[PET-MAD-S 1.6 (machine-learned potential)] monoclinic Ag₆Si₂O₇ in P2/c, monoclinic, -1.5% uniaxial strain along [010]: elastic strain energy = 0.476 meV atom⁻¹, uniaxial stress (tension positive) = -0.817 GPa
[r²SCAN] Ba3SnO5 in P-43m, on the lattice of Ba3GeO5: Voigt–Reuss–Hill shear modulus = 18.83 GPa, Young's modulus (Voigt–Reuss–Hill average) = 53.06 GPa, elastic stiffness constant C11 = 111.1 GPa, elastic stiffness constant C12 = 89.33 GPa, elastic stiffness constant C44 = 27.22 GPa
[HSE06] tetragonal AuRhMn₂Sb₂ in P4̄m2, tetragonal: calculated E_gap = 0.00 eV
[GGA-PBEsol] rhombohedral Ga₂Mn₅C₃ in R3̄m, rhombohedral: magnetic moment = 0.84 μ_B/atom